DFT results

Calculations on Ga2TeS [P-6m2] (P3m1 order with 0% unlike pairs) with MS2 (remark: doubtful: it includes the strain energy of another functional's geometry) yield a total-energy difference E − E(ordered P63mc) of 0.227 meV per atom. Calculations on tetragonal Hf2RhZn3 [P4mm, tetragonal] with DFT-PBEsol yield a reflectivity at 589 nm of 56.74 %, an optical constant n at 589 nm of 2.543, an optical constant k at λ = 589 nm of 3.311, an optical constant n at 193 nm of 1.054 and an optical constant k at λ = 193 nm of 2.296. Calculations on monoclinic CsRbNa2SeS [Pm, monoclinic] with HSEsol (remark: doubtful: it includes the strain energy of another functional's geometry) yield a total-energy difference E − E(ordered Imm2) of -0.332 meV per atom. Calculations on hexagonal MoMnCo6 [P-6m2, hexagonal] with N12 yield a magnetic moment per atom of 0.52 Bohr magnetons per atom. Calculations on orthorhombic Pd5Ni7 [Cmmm, orthorhombic] (with the lattice vectors of Co5Ni7) with MACE-MPA-0 (machine-learned potential) yield a compression modulus of 442 GPa. Calculations on rhombohedral In3GaTe2Se2 [R3m, rhombohedral] with r2SCAN+D3(BJ) (remark: doubtful: the gap is so narrow that the bands may be inverted) yield a reciprocal of the direction-averaged inverse hole effective mass of 0.257 mₑ. With SevenNet-0 (machine-learned potential), we obtain for trigonal Ga5AlN3As3 [P3m1, trigonal] a volume per atom of 17.5 Å³/atom. With DFT-PBEsol, we obtain for tetragonal IrCo2Pd2 [P4/n, tetragonal] a volume per atom of 12.9 Å³/atom. Calculations on monoclinic InSbF6 [C2/m, monoclinic] with DFT-HSE06 (remark: doubtful: the cell may not be fully relaxed) yield a volume per atom of 18.8 Å³/atom. With DFT-r2SCAN, we obtain for orthorhombic Ga4BAs2Sb3 [Imm2, orthorhombic] a reciprocal of the direction-averaged inverse hole effective mass of 0.092 mₑ. With evGW0@PBEsol, we obtain for triclinic C14H4Se12 [P-1, triclinic] (with the lattice vectors of C14H4S12) a calculated Eg (direct) of 1.764 eV. Calculations on Mg3Cd2ZnSe6 [P3m1] (on the lattice of Mg3Cd2ZnS6) with DFT-HSE06 yield a calculated Eg (direct) of 2.458 eV.